DFT results

Formula & Space group & System & Functional & Cell volume per atom [Å³/atom] \\
\hline
CaZn$_{3}$In intermetallic & I4mm, tetragonal & (100) in-plane biaxial strain of +2% & r2SCAN & 21.1 \\
Cd9Li & Pmmm & - & PBEsol & 20.3 \\